Computed values

TASK run on Al4 Cu3 (R-3m), (11-20) surface, 7.0 Å slab finished: D(E) averaged from about 0.2 eV below to about 0.2 eV above EF = 0.349 states/eV per atom
PBEsol run on Ni2 P3 V4 (Amm2), (010) surface, 15.7 Å slab finished: D(E) averaged from about 0.2 eV below to about 0.2 eV above EF = 0.856 states/eV per atom
PBEsol run on Fe1 Ga1 Rh1 Zr1 (F-43m), (110) surface, 4.3 Å slab finished: D(E) averaged from about 0.2 eV below to about 0.2 eV above EF = 1.014 states/eV per atom, spin polarization near EF = -58.06 %, maximum local spin moment = 1.453 Bohr magnetons
r2SCAN run on Ag3 F8 Zn2 (C2/m), (010) surface, 9.6 Å slab finished: D(E) averaged from about 0.2 eV below to about 0.2 eV above EF = 0.485 states/eV per atom
HSE06 run on Co2Ag3Cu (P3m1) finished: D(E) averaged from about 0.2 eV below to about 0.2 eV above EF = 0.377 states/eV per atom, spin polarization near EF = -38.75 %, maximum local spin moment = 2.174 Bohr magnetons
PBEsol run on As1 Ba1 Pt2 Sb1 (P2_1/m), (100) surface, 9.4 Å slab finished: D(E) averaged from about 0.2 eV below to about 0.2 eV above EF = 0.451 states/eV per atom
r²SCAN+rVV10 run on FGT (P6_3/mmc), 2D slab, 1 ML finished: D(E) averaged from about 0.2 eV below to about 0.2 eV above EF = 0.447 states/eV per atom, spin polarization near EF = 28.71 %, maximum local spin moment = 2.816 Bohr magnetons
r2SCAN run on B11 TiAu (P4/nmm), (100) surface, 8.3 Å slab finished: D(E) averaged from about 0.2 eV below to about 0.2 eV above EF = 0.983 states/eV per atom
PBEsol run on Ga1 Ge1 Nb4 (P4/mcc), (101) surface, 4.0 Å slab finished: D(E) averaged from about 0.2 eV below to about 0.2 eV above EF = 1.001 states/eV per atom
HSEsol run on B1 Fe1 Sr1 (P4/nmm), (100) surface, 3.7 Å slab finished: D(E) averaged from about 0.2 eV below to about 0.2 eV above EF = 0.401 states/eV per atom, spin polarization near EF = 38.02 %
OFR2 run on C1 Cr2 Rh2, slab cut parallel to the (10-11) plane, ~9 Å thick, indexed on the ordered crystal's axes, outermost Cr replaced by Mo finished: D(E) averaged from about 0.2 eV below to about 0.2 eV above EF = 0.994 states/eV per atom
HSE06+D3(BJ) run on TiTe2 (P63mc), sheet, 3 layers finished: D(E) averaged from about 0.2 eV below to about 0.2 eV above EF = 0.310 states/eV per atom
PBEsol run on ScHfAg, (001) film, about 12 Å thick ({001} on the underlying tetragonal axes), with Y for the outermost Sc finished: D(E) averaged from about 0.2 eV below to about 0.2 eV above EF = 1.388 states/eV per atom
HSE06 run on CoNi4 (I4/m), (110) surface, 7.8 Å film finished: D(E) averaged from about 0.2 eV below to about 0.2 eV above EF = 0.296 states/eV per atom, spin polarization near EF = -14.45 %, maximum local spin moment = 2.159 Bohr magnetons
r2SCAN run on Ir2 Ta1 (Cmmm) finished: D(E) averaged from about 0.2 eV below to about 0.2 eV above EF = 0.425 states/eV per atom
vdW-DF3-opt1 run on Hf1 Nb2 Te6 (C2/m), 2D slab, 2L finished: D(E) averaged from about 0.2 eV below to about 0.2 eV above EF = 0.665 states/eV per atom
LDA run on Co1 Mn1 (Pmma), (100) surface, 11.6 Å slab finished: D(E) averaged from about 0.2 eV below to about 0.2 eV above EF = 1.289 states/eV per atom
optPBE-vdW run on BaPd2Ga (Pmmn), (100) surface, 8.7 Å film finished: D(E) averaged from about 0.2 eV below to about 0.2 eV above EF = 0.432 states/eV per atom
WC run on Mn2 Zn1 Zr3 (P4/mmm), (110) surface, 6.8 Å slab finished: D(E) averaged from about 0.2 eV below to about 0.2 eV above EF = 1.083 states/eV per atom, spin polarization near EF = -39.76 %, maximum local spin moment = 2.213 Bohr magnetons
AM05 run on CoGaGe, (110) film, about 10 Å thick (on the ordered crystal's own axes) finished: D(E) averaged from about 0.2 eV below to about 0.2 eV above EF = 0.693 states/eV per atom
HSE06 run on In1 Zr2 (P6_3/mmc), (10-10) surface, 8.7 Å slab finished: D(E) averaged from about 0.2 eV below to about 0.2 eV above EF = 1.101 states/eV per atom
HISS run on CoNi3Cu2 (P3m1), (11-20) surface, 7.4 Å film finished: D(E) averaged from about 0.2 eV below to about 0.2 eV above EF = 0.232 states/eV per atom, spin polarization near EF = 11.10 %, maximum local spin moment = 2.420 Bohr magnetons
PBEsol run on Ir4 Mn1 (I4/m), (001) surface, 3.8 Å slab (remark: not the ground state; doubtful) finished: D(E) averaged from about 0.2 eV below to about 0.2 eV above EF = 1.529 states/eV per atom, spin polarization near EF = 2.68 %
r2SCAN run on Ba1 Fe2 Si2 (I4/mmm), (101) surface, 7.6 Å slab finished: D(E) averaged from about 0.2 eV below to about 0.2 eV above EF = 0.526 states/eV per atom, spin polarization near EF = 36.07 %, maximum local spin moment = 2.537 Bohr magnetons
HSEsol+SOC run on Al1 Mo1 Ti2 (P4/mmm), (110) surface, 9.1 Å slab finished: D(E) averaged from about 0.2 eV below to about 0.2 eV above EF = 0.700 states/eV per atom
r2SCAN run on Al1 Mn3 V2 (P4/mmm) (remark: doubtful) finished: D(E) averaged from about 0.2 eV below to about 0.2 eV above EF = 0.414 states/eV per atom, spin polarization near EF = 25.85 %, maximum local spin moment = 3.115 Bohr magnetons
PBEsol run on Cr1 N2 Nb2 Ru1 (P4mm), (110) surface, 8.5 Å slab finished: D(E) averaged from about 0.2 eV below to about 0.2 eV above EF = 0.706 states/eV per atom
HSE06 run on O6 Sr3 Ti2 (I4/mmm), (101) surface, 11.5 Å slab finished: D(E) averaged from about 0.2 eV below to about 0.2 eV above EF = 0.249 states/eV per atom
r2SCAN run on Rh1 S4 Ti2 (C2/m), (001) surface, 10.4 Å slab finished: D(E) averaged from about 0.2 eV below to about 0.2 eV above EF = 0.523 states/eV per atom
r2SCAN run on Ga1 Pt1 V1 (I4mm), (100) surface, 9.7 Å slab finished: D(E) averaged from about 0.2 eV below to about 0.2 eV above EF = 0.499 states/eV per atom
MS-PBEl run on Ni3 W1 Zn2 (P4/mmm) finished: D(E) averaged from about 0.2 eV below to about 0.2 eV above EF = 0.562 states/eV per atom
PBEsol run on CoPt5 (Cmmm), (010) surface, 11.6 Å film finished: D(E) averaged from about 0.2 eV below to about 0.2 eV above EF = 1.356 states/eV per atom, spin polarization near EF = -30.30 %, maximum local spin moment = 2.053 Bohr magnetons